Computed values

With rVV10, we obtain for the (100) face of NaAuI3 (No. 12) (t_film = 11.0 Å) an ionization potential of 5.8 eV.